Calculated properties

[r²SCAN+rVV10] Tl3Hg2ScO3 (P21/m): magnetic moment = 0.00 μB/atom
[an optimally tuned hybrid (PBE-based, with a spin-orbit correction)] tetragonal NaAl₃P₂Se₂ (P4̄m2, tetragonal): calculated excess of the least direct gap over the band gap, by the optimally tuned hybrid = 0.00 eV